With r²SCAN+rVV10, we obtain for Sc-doped monoclinic HfO2 (P21/c) with Sc on 6.25% of cation sites and charge-compensating vacancies on 1.56% of O sites (epitaxially strained to the (111) plane of the polar phase at -3% biaxial strain, in its own lowest-energy orientation, single Hf30Sc2O63 SQS) (remark: the monoclinic phase is strongly distorted) a volume per cation site of 33.73 Å³ and a mean in-plane stress (positive if tensile) of -5.5 GPa.
Calculations on wurtzite GaN doped with Mg on 6.25% of cation sites and charge-compensated by vacancies on 2.08% of the N sites (cell relaxed to zero stress, single Ga45Mg3N47 SQS, all units switched together via the layered hexagonal phase) with r²SCAN+rVV10 yield a volume per cation site (at the transition state) of 22.26 Å³, a c/a ratio (at the transition state) of 1.387 and a calculated band gap (at the transition state) of 0.89 eV.
With r²SCAN+rVV10, we obtain for Ni-doped Pbcn HfO2 (6.25 cat.% Ni) with compensating O vacancies on 3.12% of O sites (zero stress, one Hf30Ni2O62 special quasirandom structure (SQS)) a volume per cation site of 35.82 Å³ and a net spin moment of the cell (from a start with parallel spins) of 4 μB.
Calculations on zinc blende GaN with Be on 2.08% of the cation sites and O on 2.08% of the anion sites (stress-free, one quasi-random Ga47BeN47O cell) with r²SCAN+rVV10 yield a volume per cation site of 22.48 Å³.
Calculations on wurtzite AlN with Y on 16.7% of the cation sites ((0001) film at +3% biaxial strain, one quasi-random Al40Y8N48 cell, lowest unconstrained path found for polarization reversal in 48 formula units) with r²SCAN+rVV10 yield a volume per cation site (at the transition state) of 23.80 Å³, a c/a ratio (at the transition state) of 1.501 and a calculated band gap (at the transition state) of 3.19 eV.
With r²SCAN+rVV10, we obtain for AlN with dual cation substitution by Mg (16.7%) and Ta (8.33%) in the layered-hexagonal (h-BN-type) phase, layers held planar (film constrained in plane to the (0001) net of the wurtzite phase, equibiaxial strain +1%, alloy modeled by one Al36Mg8Ta4N48 SQS) a volume per cation site of 19.56 Å³, a c/a ratio of 1.364 and a mean in-plane stress (positive if tensile) of -23.9 GPa.
With r²SCAN+rVV10, we obtain for tetragonal ZrO2:Lu,Ta (P42/nmc, 3.12% Lu and 3.12% Ta relative to all cations) (zero stress, one Zr30LuTaO64 special quasirandom structure (SQS)) a volume per cation site of 33.61 Å³.
Calculations on Hf0.5Zr0.5O2, polar orthorhombic Pca21 structure, O sublattice 1.56% vacant with no charge compensation ((001) epitaxial film, 0% biaxial strain, alloy modeled by one Hf16Zr16O63 SQS) with r²SCAN+rVV10 yield a volume per cation site of 33.43 Å³, a mean polar displacement of the anions from their fluorite sites of 0.296 Å and a mean in-plane stress (positive if tensile) of 0.0 GPa.
Calculations on tetragonal (P42/nmc) Hf0.5Zr0.5O2 with Y on 3.12% of the cation sites, Gd on 3.12% of the cation sites and compensating vacancies on 1.56% of the O sites (stress-free, one quasi-random Hf15Zr15YGdO63 cell) with r²SCAN+rVV10 yield a volume per cation site of 33.45 Å³.
With r²SCAN+rVV10, we obtain for tetragonal (P42/nmc) HfO2 with Ca on 3.12% of the cation sites and compensating vacancies on 1.56% of the O sites (clamped to the polar phase's (111) plane at -1% biaxial strain, in its own lowest orientation, one quasi-random Hf31CaO63 cell) (remark: the tetragonal cell is distorted, and is tetragonal only on average) a volume per cation site of 33.06 Å³ and a mean in-plane stress (positive if tensile) of -1.3 GPa.
Calculations on Ba-doped monoclinic ZrO2 (P21/c) with Ba on 3.12% of cation sites and charge-compensating vacancies on 1.56% of O sites (epitaxially strained to the (001) plane of the polar phase at -3% biaxial strain, in its own lowest-energy orientation, single Zr31BaO63 SQS) with r²SCAN+rVV10 yield a volume per cation site of 33.81 Å³ and a mean in-plane stress (positive if tensile) of -13.2 GPa.
Calculations on wurtzite ZnO containing 50 at.% magnesium relative to total cations ((0001) thin film, in-plane biaxial strain +3%, one Zn24Mg24O48 quasirandom supercell, homogeneous ferroelectric switching along the path through the planar h-BN-like configuration) with r²SCAN+rVV10 yield a volume per cation site (at the transition state) of 21.44 Å³, a c/a ratio (at the transition state) of 1.324 and a calculated band gap (at the transition state) of 2.49 eV.
Calculations on antipolar orthorhombic Pbca ZrO2 with a germanium cation fraction of 9.38% (zero stress, one Zr29Ge3O64 special quasirandom structure (SQS)) with r²SCAN+rVV10 yield a volume per cation site of 33.20 Å³.
Calculations on polar orthorhombic (Pca21) ZrO2 with Sc on 6.25% of the cation sites and compensating vacancies on 1.56% of the O sites ((111) film at 0% biaxial strain, one quasi-random Zr30Sc2O63 cell, uniform polarization reversal with the polar and spacer layers swapping roles) with r²SCAN+rVV10 yield a volume per cation site (at the transition state) of 33.81 Å³ and a calculated band gap (at the transition state) of 4.21 eV.
With r²SCAN+rVV10, we obtain for rocksalt-phase Al0.83Sc0.17N, O on 12.5% of anion sites, compensating cation vacancies on 4.17% of cation sites (zero stress, one Al38Sc8N42O6 special quasirandom structure (SQS)) a volume per cation site of 17.51 Å³.
Calculations on hafnium-doped wurtzite Al0.75Sc0.25N (6.25% of the cation sites) with 2.08% compensating cation vacancies (cell relaxed to zero stress, single Al32Sc12Hf3N48 SQS, all units switched together via the layered hexagonal phase) with r²SCAN+rVV10 yield a volume per cation site (at the transition state) of 21.94 Å³, a c/a ratio (at the transition state) of 1.282 and a calculated band gap (at the transition state) of 2.20 eV.
With r²SCAN+rVV10, we obtain for polar orthorhombic (Pca21) ZrO2 with La on 3.12% of the cation sites, Gd on 3.12% of the cation sites and compensating vacancies on 1.56% of the O sites (stress-free, one quasi-random Zr30LaGdO63 cell, uniform polarization reversal through the tetragonal structure) (remark: 4f levels left out) a volume per cation site (at the transition state) of 34.52 Å³ and a calculated band gap (at the transition state) of 3.97 eV.
With r²SCAN+rVV10, we obtain for polar orthorhombic (Pca21) ZrO2 with Y on 6.25% of the cation sites and compensating vacancies on 1.56% of the O sites, with the dopants filling adjacent cation planes in turn, normal to the polar phase's c axis (stress-free, Zr30Y2O63 cell, lowest unconstrained path found for polarization reversal in 32 formula units) a volume per cation site (at the transition state) of 34.13 Å³ and a calculated band gap (at the transition state) of 4.35 eV.
With r²SCAN+rVV10, we obtain for polar orthorhombic ZrO2 (space group Pca2_1) with 6.25% of the cations replaced by La and 6.25% by Ta (stress-free, single Zr28La2Ta2O64 special quasirandom structure, collective polarization reversal through the Pbcm intermediate with oxygen crossing the cation planes) a volume per cation site (at the transition state) of 33.72 Å³ and a calculated band gap (at the transition state) of 4.09 eV.
With r²SCAN+rVV10, we obtain for polar orthorhombic (Pca21) ZrO2 with Ce on 6.25% of the cation sites ((111) film at 0% biaxial strain, one quasi-random Zr30Ce2O64 cell, uniform polarization reversal with the polar and spacer layers swapping roles) a volume per cation site (at the transition state) of 34.40 Å³ and a calculated band gap (at the transition state) of 2.60 eV.
With r²SCAN+rVV10, we obtain for wurtzite AlN with Zn on 4.17% of the cation sites and Ta on 2.08% of the cation sites (stress-free, one quasi-random Al45Zn2TaN48 cell, lowest unconstrained path found for polarization reversal in 48 formula units) a volume per cation site (at the transition state) of 21.41 Å³, a c/a ratio (at the transition state) of 1.612 and a calculated band gap (at the transition state) of 3.05 eV.
With r²SCAN+rVV10, we obtain for ZrO2 in the polar orthorhombic Pca2_1 structure with Sc replacing 6.25% of the cations and O vacancies on 1.56% (compensating) and 1.56% (uncompensated) of the O sites (zero stress, single Zr30Sc2O62 SQS cell, homogeneous polarization switching with polar and spacer layers interchanged) a volume per cation site (at the transition state) of 33.80 Å³ and a calculated band gap (at the transition state) of 1.44 eV.
With r²SCAN+rVV10, we obtain for Hf0.75Zr0.25O2, polar orthorhombic Pca21 structure, O sublattice 3.12% vacant with no charge compensation (stress-free, single Hf24Zr8O62 special quasirandom structure, collective polarization reversal through the Pbcm intermediate with oxygen crossing the cation planes) a volume per cation site (at the transition state) of 32.09 Å³ and a calculated band gap (at the transition state) of 2.14 eV.
With r²SCAN+rVV10, we obtain for rock salt Zn0.67Mg0.33O with Be on 8.33% of the cation sites (stress-free, one quasi-random Zn28Mg16Be4O48 cell) a volume per cation site of 18.80 Å³.